## InGaZnO₄ quenched into the amorphous state at 3 K ps⁻¹, In atom (neighbours O at 2.05, 2.11, 2.13, 2.17, 2.42 and 2.43 Å; nearest metal Ga at 3.10 Å; 5.82 Å from the defect) at an O vacancy holding one H (charge 0; as H on metal; the missing O was bonded to 2 In, 1 Ga and 1 Zn; nearest metals Zn at 1.9 Å, Ga at 1.9 Å, In at 2.0 Å, In at 2.4 Å and Zn at 3.2 Å)
LAK on r2SCAN geometries results
remark: not checked against measurements; a learned potential made the glass; it may ionize in a larger cell; the isotropic part lacks core polarization; this form is never the stable one in HSE06
isotropic ¹¹⁵In HFCC: 57.9 MHz
¹¹⁵In HFCC (smallest-magnitude principal component): 54.2 MHz
principal hyperfine parameter Aii of ¹¹⁵In (second largest in magnitude): 54.7 MHz
A_max(¹¹⁵In) (hyperfine principal value of largest magnitude): 64.6 MHz